GGA-PBEsol gives the SnS-type GeS monolayer (biaxial strain: -4%, starting geometry for relaxation: polar) (remark: not checked against measurements) a 2D stress along the armchair axis (positive if tensile) of -3.00 N/m and a 2D stress along the zigzag axis (positive if tensile) of -4.26 N/m.
DFT-LDA gives the SnS-type SnTe monolayer (+4% uniaxial zigzag strain, no in-plane Poisson relaxation, optimization started from the polar phase) (remark: not checked against measurements; the polar form is unstable; another form is lower than the polar one) a 2D stress along the armchair axis (positive if tensile) of 0.94 N/m and a 2D stress along the zigzag axis (positive if tensile) of 1.84 N/m.
DFT-LDA predicts that the SnS-type GeSe monolayer (ε_armchair = -2%, zigzag axis fixed, relaxed from a polar configuration) (remark: not checked against measurements) has a 2D stress along the armchair axis (positive if tensile) of -0.85 N/m and a 2D stress along the zigzag axis (positive if tensile) of -0.57 N/m.
r2SCAN meta-GGA gives the SnS-type SnSe monolayer (-2% uniaxial zigzag strain, no in-plane Poisson relaxation, optimization started from the polar phase) (remark: not checked against measurements) a 2D stress along the armchair axis (positive if tensile) of -0.39 N/m and a 2D stress along the zigzag axis (positive if tensile) of -0.82 N/m.